DFT results

When Pd₃PtSb₂ (space group Cmc2₁, No. 36) is calculated with DFT-r2SCAN, the plasma energy is 3.00 eV, the RMS Fermi velocity is 5.22 ×10⁵ m/s, the resistivity–mean free path product (ρλ) is 29.9 ×10⁻¹⁶ Ω m², the min. plasma freq. is 2.87 eV, the ωp,max is 3.17 eV and the resistivity–mean free path product along the best axis is 27.9 ×10⁻¹⁶ Ω m².
We ran DFT-r2SCAN on Ta3WRu2 (space group P4/mmm) and found that its ε′(633 nm) is 9.9 and its imaginary part of the relative permittivity at 633 nm is 36.
When Na₂SrAg₂As₂ (space group R-3m, No. 166) is calculated with DFT-r2SCAN, the volume-normalized absorption cross section of a small nanosphere in water (400–700 nm) is 9.1 μm²/μm³ and the volume-normalized absorption cross section of a small nanosphere in water (700–1350 nm) is 2.1 μm²/μm³.
When Ba₄InIr₃O₁₂ (space group C2/m, No. 12) is calculated with DFT-r2SCAN, the iridium 5d occupation number per atom is 6.6, the mean energy of the filled iridium 5d states measured from the Fermi level is -4.21 eV, the oxygen 2p occupation number per atom is 5.0 and the mean energy of the filled oxygen 2p states measured from the Fermi level is -3.77 eV.
We ran r2SCAN+rVV10 shifted to the HSE06 gap on Sr₂NI (space group R-3m, No. 166) and found that its direct absorption edge (α = 1 μm⁻¹) is 2.89 eV, its calculated offset of the absorption onset above the band gap is 0.05 eV, its direct absorption edge (α = 10 μm⁻¹) is 3.58 eV, its α_dir(589 nm) is 0.00 per μm and its ideal PCE at 0.5 μm absorber thickness (direct transitions only) is 5.8 %.
Experiment gives MgO (rock-salt, Fm-3m) a band gap of 8.0 eV (approximate value). We ran DFT-r2SCAN on MgO (space group P3m1, No. 156) and found that its calculated Eg (direct) is 4.28 eV.
We ran r2SCAN+rVV10 on TeO₂ (space group P-1, No. 2) and found that its C44 is 30.7 GPa, its C55 is 31.0 GPa, its C66 is 27.0 GPa, its C14 is -5.0 GPa, its C15 is 6.9 GPa and its C16 is 7.7 GPa.
We ran DFT-r2SCAN on NbMoPt₆ (space group Pmm2, No. 25) and found that its niobium 4d occupation number per atom is 4.1, its mean energy of the filled niobium 4d states measured from the Fermi level is -3.60 eV, its molybdenum 4d occupation number per atom is 5.1, its mean energy of the filled molybdenum 4d states measured from the Fermi level is -3.28 eV, its platinum 5d occupation number per atom is 8.9 and its mean energy of the filled platinum 5d states measured from the Fermi level is -3.89 eV.